1. MoSbF6 (R-3): HSE06 (remark: doubtful: it relaxed to a cell whose proportions differ from the given one's by over 8%) ΔE_f -2.38 eV atom⁻¹